Calculated properties

Q: What does r2SCAN give for Y2NiRh3Ge4 (P-4m2)?
A: The number of electrons in occupied 4s states per Ge atom is 1.3, the occupied Ge 4s band center relative to the Fermi level is -9.69 eV, the number of electrons in occupied 4p states per Ge atom is 2.9 and the occupied Ge 4p band center relative to the Fermi level is -3.90 eV.